Calculated properties

crystal  case  method  remark  result
low-density a-InGaZnO4 (ρ = 5.53 g/cm³)  O atom (bonded to 2 In, 1 Ga and 1 Zn; 3.25 Å from the defect) at an O vacancy (charge 0; the missing O was bonded to 2 In and 1 Ga; nearest metals Ga at 1.2 Å, In at 1.8 Å, In at 2.6 Å, Ga at 3.3 Å and Zn at 3.6 Å)  LAK on r2SCAN geometries  such values missed their lab check; a learned potential made the glass  ¹⁷O C_Q -2.68 MHz
amorphous gallium zinc oxide with an atomic Ga:Zn ratio of 1:5  O atom (bonded to 4 Zn; 3.01 Å from the defect) at an O vacancy (charge 0; the missing O was bonded to 1 Ga and 3 Zn; nearest metals Zn at 1.3 Å, Zn at 1.6 Å, Zn at 1.8 Å, Ga at 2.3 Å and Zn at 3.3 Å)  HSE06 on r2SCAN geometries  such values missed their lab check; a learned potential made the glass  ¹⁷O C_Q 1.77 MHz
amorphous In-Ga-Zn-O (In:Ga:Zn = 1:2:1)  O atom (bonded to 1 In and 2 Ga at 1.90 to 2.17 Å), quenched sample no. 1, free of defects  r2SCAN with semicore states  such values missed their lab check; a learned potential made the glass  ¹⁷O C_Q 5.00 MHz
amorphous In-Ga-Zn oxide (In:Ga:Zn = 4:2:3)  O atom (bonded to 2 In and 1 Zn; 3.82 Å from the defect) at interstitial H (charge +1; as a hydroxyl; nearest metals Zn at 2.5 Å, In at 2.6 Å, Ga at 2.6 Å, In at 3.3 Å and Ga at 3.4 Å)  LAK on r2SCAN geometries  such values missed their lab check; a learned potential made the glass; includes a lasting rearrangement of the glass  ¹⁷O C_Q -3.24 MHz
amorphous form of Ga2O3  O atom (bonded to 3 Ga; 3.76 Å from the defect) at interstitial H (charge -1; as a hydroxyl; nearest metals Ga at 2.5 Å, Ga at 2.5 Å, Ga at 2.8 Å, Ga at 3.0 Å and Ga at 3.0 Å)  r²SCAN  such values missed their lab check; a learned potential made the glass; metals trap two of the electrons, and in HSE06 such forms are almost never as stable as charge +1; includes a lasting rearrangement of the glass  ¹⁷O C_Q 2.97 MHz; η_Q 0.69
amorphous In-Ga-Zn-O (In:Ga:Zn = 2:2:1)  O atom (bonded to 2 In and 1 Ga; 3.80 Å from the defect) at interstitial H (charge -1; as a hydroxyl; nearest metals Zn at 2.3 Å, Ga at 2.4 Å, Ga at 2.4 Å, In at 2.8 Å and In at 2.9 Å)  LAK on r2SCAN geometries  such values missed their lab check; a learned potential made the glass; it may ionize in a larger cell; metals trap two of the electrons, and in HSE06 such forms are almost never as stable as charge +1  ¹⁷O C_Q 4.78 MHz
amorphous indium gallium oxide with an atomic In:Ga ratio of 1:1  O atom (bonded to 1 In and 2 Ga; 3.42 Å from the defect) at an O vacancy (charge +2; the missing O was bonded to 3 In and 1 Ga; nearest metals Ga at 2.0 Å, In at 2.3 Å, In at 2.5 Å, In at 2.7 Å and In at 3.3 Å)  r²SCAN  such values missed their lab check; a learned potential made the glass  ¹⁷O C_Q 5.35 MHz; η_Q 0.77
amorphous In-Ga-Zn-O (In:Ga:Zn = 1:1:2)  O atom (bonded to 2 In and 2 Zn; 3.94 Å from the defect) at an O vacancy holding one H (charge -1; as H on metal; the missing O was bonded to 2 Ga and 1 Zn; nearest metals Ga at 1.6 Å, Zn at 2.0 Å, In at 3.0 Å, Zn at 3.2 Å and Zn at 3.4 Å)  r²SCAN  such values missed their lab check; a learned potential made the glass; it may ionize in a larger cell; metals trap two of the electrons, and in HSE06 such forms are almost never as stable as charge +1; includes a lasting rearrangement of the glass  ¹⁷O C_Q 1.94 MHz; η_Q 0.73
amorphous In-Ga-Zn-O (In:Ga:Zn = 3:2:1)  O atom (bonded to 2 In and 2 Ga at 1.86 to 2.49 Å), quenched sample no. 1, free of defects  LAK on r2SCAN geometries  such values missed their lab check; a learned potential made the glass; the sign means little, as η is near 1  ¹⁷O C_Q -2.93 MHz
amorphous In-Ga-Zn oxide (In:Ga:Zn = 2:1:3)  O atom (bonded to 1 In, 1 Ga and 2 Zn at 1.87 to 2.18 Å), defect-free, quenched sample 1  LAK on r2SCAN geometries  such values missed their lab check; a learned potential made the glass  ¹⁷O C_Q 2.00 MHz
amorphous In-Ga-Zn oxide (In:Ga:Zn = 2:1:2)  O atom (bonded to 2 In, 1 Ga and 1 Zn; 3.49 Å from the defect) at an O vacancy holding two H (charge +2; as one H on metal and a hydroxyl; the missing O was bonded to 3 In and 1 Ga; nearest metals Ga at 1.8 Å, In at 2.3 Å, In at 2.5 Å, In at 2.5 Å and Ga at 3.6 Å)  HSE06 on r2SCAN geometries  such values missed their lab check; a learned potential made the glass  ¹⁷O C_Q 4.27 MHz
amorphous In-Ga-Zn-O (In:Ga:Zn = 2:1:1)  O atom (bonded to 1 In, 1 Ga and 1 Zn; 2.93 Å from the defect) at interstitial H (charge -1; as H on metal; nearest metals Ga at 1.7 Å, Ga at 1.7 Å, Ga at 2.8 Å, Ga at 3.1 Å and Zn at 3.3 Å)  r²SCAN  such values missed their lab check; a learned potential made the glass; usually not the lowest form at this charge  ¹⁷O C_Q 5.10 MHz; η_Q 0.32